crystal, case, functional, remark, enthalpy relative to the separated reactants at 298 K [kJ mol⁻¹]
entrance-channel complex of the gas-phase Rh(CH2CHCH2)(CO)2 + Al(CH3)3 → Rh(CH3)(CO)2 + Al(CH2CHCH2)(CH3)2 exchange reaction, singlet, r2SCAN-D4//ωB97X-D3(BJ), not checked against measurements, -57.2